DFT results

DFT-PBEsol gives Ge2HfSiO8 (Pmmm) an elastic Debye temperature θD of 674.2 K.

DFT-PBEsol gives Mo5Ni (Cmmm) an elastic Debye temperature θD of 360.6 K.

DFT-r2SCAN predicts that AlIr2Pt3 (Cmmm) has an elastic Debye temperature θD of 296.2 K.

DFT-PBEsol gives TaIr2Co (Amm2) an elastic Debye temperature θD of 421.5 K.

SevenNet-0 (machine-learned potential) predicts that VCsCl6 (C2/m) has an elastic Debye temperature θD of 96.15 K.

PET-OMat-S+D3(BJ) (machine-learned potential) predicts that RbAlS2 (P42/m) has an elastic Debye temperature θD of 162.3 K.

EAM (force field) gives Cu3Pb (R-3m) an elastic Debye temperature θD of 217.2 K.

vdW-DF2 gives CuKH3 (I4/mmm) an elastic Debye temperature θD of 325.6 K.